First-principles data

compound  symmetry  system  functional  remark  result
a-HfO2 functionalized with OH at 6.7 groups/nm²  -  surface Hf atom (bonded to 6 O, and to N of the adsorbate; 3.2 Å below the adsorbate-free surface's top heavy atom) beside intact adsorbed HNEt2, areal coverage of 0.84 per square nanometer  PBEsol ΔSCF on r2SCAN+rVV10 geometries  its lab check passed, but had no case like this; one small patch, and a learned potential made the glass; less sure for a transition metal in a compound  Hf 4f7/2 core-level shift with respect to the substrate line 0.18 eV
glassy SiO2 of low density  -  reaction Si-O + HCl → Si-Cl + H-O of one molecule with one Si-O bond, local geometry of one site selected for a low transition state: Si–O 1.62 Å, Si–O–Si 129°, 4 O nearest neighbours at the attacked Si, 2 Si at the leaving O  r2SCAN+rVV10  the glass is a bond-switching model; the attacked bond doesn't fully break  transition-state ΔZPE with respect to the free molecule and the bare glass 0.00 eV; zero-point energy correction to the reaction energy (relative to the free gas and the empty glass) 0.13 eV
MoO2Br2* → MoO2Br* + Br* over Si-terminated tetragonal MoSi2(112) in the presence of 4.0 N(CH3)2 per nm²  -  in-plane cell area 1.24 nm²  rev-vdW-DF2  this method missed its lab check on clean surfaces' barriers; the saddle has no imaginary mode on a rigid slab; the surface itself rearranges; any barrier to entering the layer is left out  Ea,app (from the gas-phase reactant) -2.27 eV
chemisorbed H atom on acac-modified Ir(211) (ligand density 2.2 nm⁻²)  -  1.82 nm² cell, acac: acetylacetonate  optB88-vdW//rev-vdW-DF2  the same calculation in rev-vdW-DF2 missed its lab check on clean surfaces; the clean surface's cell may differ in width  change in adsorption energy relative to the clean surface (positive = weaker binding) 0.31 eV
AlN (aluminum nitride)  -  C_N–Ti_Al complex, charge -1, spin 1/2, about Cs symmetry, nucleus: Al with 1 C at 1.89 Å and 3 N at 1.90 to 1.91 Å, 3.14 Å from the atom with the most spin, mean of 2 alike  PBEsol on HSE06 geometries  the isotropic part lacks core polarization  ²⁷Al Fermi contact coupling A_iso 4.42 MHz; axial part b of the aluminum-27 hyperfine interaction (A∥ = A_iso + 2b) 1.10 MHz
reaction 5 Mo(CO)6(g) + 3/2 Si2H6(g) -> Mo5Si3(s) + 30 CO(g) + 9/2 H2(g), per formula unit of Mo5Si3  -  -  r2SCAN+rVV10//rev-vdW-DF2  this method missed its lab check, putting depositions too far uphill  ΔEel for the reaction 22.28 eV; free energy change of the reaction at 200 °C, 1 bar of each gas 2.02 eV; free energy change of the reaction at 300 °C, 1 bar of each gas -1.82 eV; free energy change of the reaction at 400 °C, 1 bar of each gas -5.62 eV
4H-silicon carbide  P6_3mc  point defect Pd_Si, 4H polytype, charge -2, spin 1, on the hexagonal site of Si, about C3v symmetry, nucleus: C with 4 Si at 1.87 to 1.91 Å, 4.8 Å from the atom with the most spin, mean of 3 alike  r2SCAN on HSE06 geometries  the ground state is unsure  Voronoi atomic spin population ρ 0.010 electrons
amorphous In-Ga-Zn oxide (In:Ga:Zn = 1:1:4)  -  O atom (bonded to 1 In and 3 Zn; 3.06 Å from the defect) at an O vacancy with one H 4.2 Å away (charge -1; as H on metal; the missing O was bonded to 4 Zn; the metals nearest to the vacant site are Zn at 1.5 Å, Zn at 1.7 Å, In at 2.1 Å, Zn at 2.7 Å and Zn at 3.3 Å)  LAK on r2SCAN geometries  such values missed their lab check; a learned potential made the glass; it may ionize in a larger cell; metals trap two of the electrons, and in HSE06 such forms are almost never as stable as charge +1  C_Q (e²qQ/h) of ¹⁷O 2.72 MHz